We ran ωB97X-D3(BJ) on gaseous SiH2ClI⁺ (doublet, cation of: chloroiodosilane) and found that its angle subtended at Si by H and I is 106 °.
We ran ωB97X-D3(BJ) on gaseous SiH2BrI⁻ (doublet, anion of: bromoiodosilane) and found that its angle subtended at Si by H and I is 95 °.